Calculated properties

DFT-PBE predicts that Ti$_3$SiS$_8$ in C2/m, #12 has a density of states within about 0.4 eV of the Fermi level of 0.210 states/eV per atom.